At the PET-OMat-S (machine-learned potential) level, AgAl₆Co₆Ru₂ (Fmmm) shows a K_0 of 162 GPa.
According to r2SCAN-L, HfIn₂Rh₄Si (P4/mmm) (-1% biaxial strain in the (001) plane) has a density of electronic states g(E) within roughly 0.2 eV on either side of the Fermi level of 0.456 states/eV per atom.
At the r2SCAN level, C4H5F2NO2 (P21/c) (at 3 GPa) shows a conduction-band effective mass of 3.76 m0.
At the r2SCAN level, CoFe₄ (C2/m) shows a calculated electronic band gap of 0.00 eV.
At the HSE06 level, HfVAl2N2 (Amm2) shows a ΔE_f of -0.48 eV atom⁻¹.
At the r2SCAN level, IrSc₂ (I4/mcm) shows a density of electronic states g(E) within roughly 0.2 eV on either side of the Fermi level of 1.081 states/eV per atom.
According to rSCAN, NbPt (Pmma) has a density of electronic states g(E) within roughly 0.2 eV on either side of the Fermi level of 0.821 states/eV per atom and a Fermi velocity averaged over the Fermi surface of 4.259 10⁵ m/s.
According to MACE-MPA-0 (machine-learned potential), La6Co2Pd (P-31c) has a speed of sound (shear waves, polycrystal) of 1.205 km/s and a Debye temperature (elastic) of 125.4 K.